Calculated properties

Calculations on Mn_i migration in GaAs (zinc-blende, 2+ charge state, unpaired electrons: 5) with HSE yield a migration barrier (in all three dimensions) of 0.77 eV.

With r2SCAN+rVV10 with HSE06 band edges, we obtain for Te on Pt's site in PtTeSe4 (space group C2/m) (in the growth that favours it most) (remark: further charges may be stable; Its formation energy is below zero at every Fermi level, so either the crystal takes up this defect in bulk, or a competing phase that would limit it isn't listed) a formation energy with Fermi level at valence band top (charge 0) of -0.13 eV.

Calculations on a La substitutional on Sr in Ca2SrSe3 (space group P-3m1) with r2SCAN+rVV10 with HSE06 band edges yield a transition level above valence band (+1/0) of 2.92 eV and a transition level below conduction band (+1/0) of 0.05 eV.

With r2SCAN with HSE06 band edges, we obtain for Ru at an interstitial site in B-Ta2O5 (in the growth that favours it most) (remark: further charges may be stable) a formation energy with Fermi level in mid gap of 0.46 eV.

With HSE, we obtain for a N–Nb defect pair (N_O–Nb_Sn) in rutile SnO2 (space group P42/mnm) a binding energy (positive if they attract) (Fermi level at mid-gap) of -0.13 eV, a binding energy (positive if they attract) (Fermi level at the conduction band's bottom) of 0.94 eV and a binding energy (positive if they attract) (between neutral defects) of 1.29 eV.

With r2SCAN with HSE06 band edges, we obtain for a Ga vacancy defect in Ga2CaS4 (space group Fddd) (site 32h at 0.09 0.3 0.25, in the growth that favours it most) (remark: further charges may be stable) a formation energy with Fermi level in mid gap of 1.92 eV.

With r2SCAN+rVV10 with HSE06 band edges, we obtain for a Mn substitutional on Y in Y2Se3 (space group Fddd) (site 16g at 0.12 0.12 0.04) a zero phonon line (electron capture at charge 0) of 1.15 eV, a relaxation energy (electron capture at charge 0) of 0.47 eV, a mean phonon energy (electron capture at charge 0) of 21 meV, a lower bound on the Huang Rhys factor (electron capture at charge 0) of 22.0, a classical barrier to nonradiative capture (electron capture at charge 0) of 0.25 eV and an emission peak if radiative (electron capture at charge 0) of 0.68 eV.

With r2SCAN with HSE06 band edges, we obtain for a P substitutional on N in AlN (space group P42/mnm) (in the growth that favours it most) (remark: further charges may be stable) a formation energy with Fermi level in mid gap of 2.85 eV.

Calculations on a Li substitutional on Cd in CdGeAsP (space group I212121) (in the growth that favours it most) with r2SCAN with HSE06 band edges yield a formation energy with Fermi level at valence band top (charge +1) of 1.39 eV, a formation energy with Fermi level at valence band top (charge 0) of 0.97 eV and a formation energy with Fermi level at valence band top (charge -1) of 0.99 eV.

With r2SCAN+rVV10 with HSE06 band edges, we obtain for a N substitutional on Te in stannite CdCu2SiTe4 (in the growth that favours it most) a formation energy with Fermi level at valence band top (charge 0) of 3.83 eV and a formation energy with Fermi level at valence band top (charge -1) of 3.87 eV.

With r2SCAN+U, we obtain for the (110) surface of Fe2O9S2 (space group C2/m) (top layer half a plane of O, then O, S, half a plane of O and Fe) a filled surface states above valence top of 0.44 eV, an empty surface states below conduction bottom of 0.14 eV and a tensile surface stress averaged over directions of 0.3 N/m.

Calculations on a randomly mixed alloy of Ca0.5Gd0.5TiO3 (space group Pnma) with HSE yield a computed band gap of 1.16 eV.

With r²SCAN, we obtain for a F–Sc defect pair (F_O–Sc_Hf) in ZrHfO4 (space group Pc) (an ordered alloy) a binding energy (positive if they attract) (F_O(+1) + Sc_Hf(0) → F_O–Sc_Hf(+1)) of 0.25 eV, a binding energy (positive if they attract) (F_O(+1) + Sc_Hf(-1) → F_O–Sc_Hf(0)) of 0.46 eV, a binding energy (positive if they attract) (F_O(0) + Sc_Hf(-1) → F_O–Sc_Hf(-1)) of 0.13 eV and a binding energy (positive if they attract) (F_O(-1) + Sc_Hf(-1) → F_O–Sc_Hf(-2)) of 0.13 eV.

With r²SCAN, we obtain for the (10-11) surface of Zn2Pt2LaBa (space group P-3m1) (top layer Ba, then Zn) a work function of 2.46 eV.

With r²SCAN, we obtain for the (102) surface of MoLa2O6 (space group I-42m) (top layer O (out of LaO), then La (out of LaO) and O) an outer atoms move out from slab middle (O) of -0.41 Å.

With r²SCAN, we obtain for the (001) surface of Pd4Nb5P4 (space group I4/m) (top layer Pd4Nb5P4, then Pd4Nb5P4) a tensile surface stress averaged over directions of 3.1 N/m.

With r²SCAN, we obtain for the (001) surface of Zr23S32 (space group P1) (top layer Zr2S4, then 2 Zr) a work function of 4.86 eV.

Calculations on the (110) surface of B1 HfN (top layer HfN, then HfN) with r²SCAN yield a work function of 3.78 eV. As measured, HfN (Fm-3m) has a work function of 3.7 eV.

Calculations on the (001) surface of NiTaP (space group Pnma) (top layer Ni, then P) with r²SCAN yield a tensile surface stress averaged over directions of 3.0 N/m.

With r²SCAN, we obtain for the (11-20) surface of Ga2CuAgO4 (space group P-6m2) (top layer Ga2CuAgO4, then Ga2CuAgO4) a surface energy of 1.14 J/m².

With HSE, we obtain for a Li substitutional on Zn in ZnCd4S5 (space group R3m) (remark: further charges may be stable) a transition level above valence band (+1/-1) of 0.40 eV and a transition level below conduction band (+1/-1) of 1.80 eV.

With r2SCAN+rVV10 with HSE06 band edges, we obtain for a Re substitutional on W in MoWS4 (space group Cmm2) (in the growth that favours it most) (remark: further charges may be stable) a formation energy with Fermi level at valence band top (charge +1) of -0.07 eV, a formation energy with Fermi level at valence band top (charge 0) of 1.18 eV and a formation energy with Fermi level at valence band top (charge -1) of 2.38 eV.

Calculations on the (31-1) surface of Hf3Ba2O8 (space group C2/m) (top layer O, then O and Hf) with r²SCAN yield a surface energy of 0.73 J/m².

With r²SCAN, we obtain for a randomly mixed alloy of Sr0.875Ba0.125Cu2O2 (space group I41/amd) a volume of 14.8 Å³ per atom.

Calculations on the (112) surface of TiZr3O8 (space group I-42m) (top layer 2 O, then O, from the bulk band edges) with HSE yield an electron affinity of 3.13 eV.

Calculations on a Ba–vacancy defect pair (Ba_Hf–Vac_O) in monoclinic HfO2 (space group P21/c) with HSE (remark: at or just beyond a band edge in HSE06) yield a transition level above valence band (-3/-4) of 5.89 eV and a transition level below conduction band (-3/-4) of -0.20 eV.

Calculations on a K substitutional on Ba in Ba3As2O8 (space group R-3m) (site 6c at 0 0 0.21) with r2SCAN with HSE06 band edges (remark: further charges may be stable) yield an emission width at 300 K (electron capture at charge 0) of 0.81 eV.

Calculations on the (10-10) surface of Pt2Al3 (space group P-3m1) (ending in PtAl over PtAl) with r²SCAN yield a work function of 4.50 eV.

Calculations on an Ag vacancy defect in InCdAgS3 (space group Cm) (in the growth that favours it most) with r2SCAN+rVV10 with HSE06 band edges (remark: further charges may be stable) yield a formation energy with Fermi level in mid gap of 0.76 eV.

With r2SCAN+rVV10, we obtain for a randomly mixed alloy of Ta0.75Mo0.25Se2 (space group P63/mmc) an energy of formation of -0.89 eV per atom.

With r²SCAN, we obtain for a dilute Mn solute in Mo3S4 (space group R-3) (remark: it replaces Mo; with a chemical potential of 0.0 eV for the replaced atom) a heat of solution from its element of 0.17 eV.

With HSE, we obtain for the (010) surface of ruarsite (RuAsS) (top layer AsS, then 2 Ru, from the bulk band edges) an electron affinity of 4.19 eV.